Task: estimate the BEEF-vdW result for La substituting for Ba in BaRh2Zn2 in I4/mmm (1 in 5) (remark: doubtful: it includes the strain energy of another functional's geometry).
Answer: substitution energy E_sub -1.19 eV